Calculated properties

Within r²SCAN+rVV10, a C atom (in a molecule with no bond to the surface; bonded to H, 2 C and Ru; one of 8 alike) of intact adsorbed Ru(EtCp)2 on Ru(0001), with a full layer of H in fcc hollows (coverage 0.99 per nm²) is found to have a carbon–hydrogen bond length of 1.08 Å, a d_C-C of 1.43 Å, a carbon–ruthenium bond length of 2.18 Å and a vertical distance above the highest heavy atom of the adsorbate-free surface of 6.1 Å.
A C atom (bonded to H and 2 C, and to Ni of the surface) of intact adsorbed CoCp2 on bare Pnma-NiSi(010) (shortest cell edge along b) (adsorbate coverage of 0.89 per nm²) was studied in r²SCAN+rVV10 (remark: the thin slab distorts; the surface is metastable, as it has a lower form; partly dissociated, with a bond stretched by over 18%; a bond of the surface opens), where its carbon–hydrogen bond length equals 1.08 Å, its minimum C–C bond length equals 1.40 Å, its max. C-C bond distance equals 1.43 Å, its carbon–nickel bond distance to the surface equals 2.37 Å and its vertical distance above the highest heavy atom of the adsorbate-free surface equals 2.5 Å.
A C atom (in C2H6AlO; bonded to 2 H, C and Al) of the adsorbed product of the step O-AlEt2* + H2O → O-AlEt(OH)* + C2H6 (earlier: AlEt3 monomer binds at O-H and loses Et as C2H6) on hydroxylated hexagonal La2O3(0001) surface at a coverage of 10.0 OH nm⁻² (adsorbate coverage of 0.83 per nm²) was studied in r²SCAN+rVV10 (remark: one of several forms of this termination; the surface is metastable, as it has a lower form; the product may have lower forms), where its carbon–hydrogen bond length equals 1.10 Å, its d_C-C equals 1.54 Å, its carbon–aluminum bond length equals 1.98 Å and its vertical distance above the highest heavy atom of the adsorbate-free surface equals 2.3 Å.
Within r²SCAN+rVV10, a C atom (in C2H6In; bonded to 3 H and In; C-In 2.15 Å) of reacted InMe3 (split into C2H6In (on F and O) and CH3 (on Zn)) on fluorinated ZnO(10-10) surface of wurtzite, 11.9 F per nm² (adsorbate coverage of 0.75 per nm²) (remark: the surface is metastable, as it has a lower form; other products may be lower) is found to have a carbon–hydrogen bond length of 1.09 Å and a vertical distance above the highest heavy atom of the adsorbate-free surface of 0.6 Å.
Within r²SCAN+rVV10, a C atom (in C5H7O2, which has no bond to the surface; bonded to 3 H and C; one of 2 alike) of reacted acetylacetone (enol) (split into C5H7O2 (with no bond to the surface) and H (on N)) on GaN(10-10) slab with each top Ga terminated by a single NH2 and each top N by a single H (adsorbate coverage of 1.01 per nm²) (remark: other products may be lower) is found to have a carbon–hydrogen bond length of 1.09 Å, a d_C-C of 1.51 Å and a vertical distance above the highest heavy atom of the adsorbate-free surface of 2.7 Å.
A C atom (in a molecule with no bond to the surface; bonded to 3 H and C; one of 6 alike) of intact adsorbed Mo(NtBu)2(NMe2)2 on β-Si3N4(0001) slab terminated by 6.0 NH2 and 6.0 NH per square nanometer of surface (adsorbate coverage of 0.67 per nm²) was studied in r²SCAN+rVV10, where its carbon–hydrogen bond length equals 1.09 Å, its d_C-C equals 1.53 Å and its vertical distance above the highest heavy atom of the adsorbate-free surface equals 5.1 Å.
Within r²SCAN+rVV10, a C atom (in C4H12NOSi; bonded to 3 H and C; one of 3 alike) of the adsorbed product of the step O-SiH2(NHtBu)* + OH → O-SiH(NHtBu)(OH)* + H (earlier: SiH2(NHtBu)2 binds at O-H and loses NHtBu as tBuNH2) on silanol-terminated SiO2 (α-cristobalite, (101) face) with 4.9 single ≡Si–OH sites per nm² (adsorbate coverage of 0.61 per nm²) (remark: the product may have lower forms) is found to have a carbon–hydrogen bond length of 1.09 Å, a d_C-C of 1.53 Å and a vertical distance above the highest heavy atom of the adsorbate-free surface of 3.3 Å.
Within r²SCAN+rVV10, a C atom (in C5H7O2; bonded to H and 2 C, and to W of the surface) of the adsorbed product of the step Cu(acac)2 → Cu(acac)* + acac* on adsorbate-free W (110) facet (adsorbate coverage of 0.88 per nm²) (remark: the product may have lower forms) is found to have a carbon–hydrogen bond length of 1.08 Å, a minimum C–C bond length of 1.42 Å, a max. C-C bond distance of 1.47 Å, a carbon–tungsten bond distance to the surface of 2.41 Å and a vertical distance above the highest heavy atom of the adsorbate-free surface of 2.3 Å.